First-principles data

Q: What does PBEsol give for Nb_3 cluster on TiN(111) with F at 100% of the next-layer N sites (lowest form found, including any reaction with the surface) (remark: the same calculation in r2SCAN+rVV10 missed its lab check; it reacts with the surface, and a lower structure may well be missing; the program warned about an electronic state; an idealized termination)?
A: The per-atom atomisation energy of the adsorbed cluster into gas-phase atoms, leaving the clean slab is 5.35 eV.

Task: estimate the HSE06+D3(BJ)//r2SCAN+rVV10 result for Sn cluster with 2 atoms on a free-standing MoS2 single layer containing V_S at one in 16 top S sites (lowest form found, unreacted with the surface) (remark: the same calculation in r2SCAN+rVV10 missed its lab check; the flat form isn't level).
Answer: per-atom atomisation energy of the adsorbed cluster into gas-phase atoms, leaving the clean slab 3.58 eV

Task: estimate the rev-vdW-DF2 result for a 5-atom Ni cluster on monolayer MoTe2 (lowest form found, unreacted with the surface) (remark: the same calculation in r2SCAN+rVV10 missed its lab check; an atom lies within the surface; rests on an intact structure that is metastable against reacting with the surface; the program warned about an electronic state).
Answer: per-atom atomisation energy of the adsorbed cluster into gas-phase atoms, leaving the clean slab 3.37 eV

Q: What does HSE06+D3(BJ)//r2SCAN+rVV10 give for Ni_2 adsorbed on pristine rutile TiO2(110) (lowest form found, unreacted with the surface) (remark: the same calculation in r2SCAN+rVV10 missed its lab check; depends on the slab's thickness)?
A: The per-atom atomisation energy of the adsorbed cluster into gas-phase atoms, leaving the clean slab is 2.43 eV.

Task: estimate the PBEsol result for Pt_4 on hydroxylated m-HfO2(-111) (2.3 terminal and 2.3 bridging OH groups per nm²) (lowest form found, unreacted with the surface) (remark: the same calculation in r2SCAN+rVV10 missed its lab check; the program warned about an electronic state).
Answer: per-atom atomisation energy of the adsorbed cluster into gas-phase atoms, leaving the clean slab 4.51 eV

Task: estimate the HSE06+D3(BJ)//r2SCAN+rVV10 result for a 4-atom Mg cluster on Si(100)-(2×1), with one H on each dimer atom (lowest form found, unreacted with the surface) (remark: the same calculation in r2SCAN+rVV10 missed its lab check; rests on an intact structure that is metastable against reacting with the surface; the program warned about an electronic state).
Answer: per-atom atomisation energy of the adsorbed cluster into gas-phase atoms, leaving the clean slab 0.71 eV and binding energy relative to separate adsorbed clusters of 2 and 2 atoms (positive if bound) 0.50 eV

Task: estimate the PBEsol result for a 3-atom Nb cluster on bare β-Si3N4(0001) (lowest form found, unreacted with the surface) (remark: the same calculation in r2SCAN+rVV10 missed its lab check; a much lower form may have been missed; the program warned about an electronic state; the surface is metastable, as it has a lower form).
Answer: per-atom atomisation energy of the adsorbed cluster into gas-phase atoms, leaving the clean slab 7.32 eV

Task: estimate the HSE06+D3(BJ)//r2SCAN+rVV10 result for Ti_2 supported on non-terminated Ge(100) with a p(2×2) buckled-dimer structure (lowest form found, including any reaction with the surface) (remark: the same calculation in r2SCAN+rVV10 missed its lab check; it reacts with the surface, and a lower structure may well be missing).
Answer: per-atom atomisation energy of the adsorbed cluster into gas-phase atoms, leaving the clean slab 4.40 eV